Simulation summary

triclinic GaB4As3PSb (P1, triclinic), at 12 GPa by BLYP+D3(BJ) => calculated energy gap 1.13 eV
trigonal Co6N (cobalt nitride) (P-31m, trigonal), spins ferromagnetic by LDA => calculated energy gap 0.00 eV
orthorhombic Cr2O (chromium oxide) (Pbcn, orthorhombic), on the lattice of Cr2N by HSE06 => calculated energy gap 0.00 eV
monoclinic C10Br8N2 (P21/c, monoclinic) by LDA => calculated energy gap 2.09 eV
Ag4TeS5 (I4/m) by HSE06 => calculated energy gap 0.00 eV
TaMoCo5Ni (P4/mmm) by MGGAC => calculated energy gap 0.00 eV
FrKGaAgCl6 (F-43m) by RS-DDH => calculated energy gap 3.25 eV
monoclinic intermetallic Co2Pt2Ni3 (C2/m, monoclinic), +2.4% uniaxial strain along [010] by LDA => calculated energy gap 0.00 eV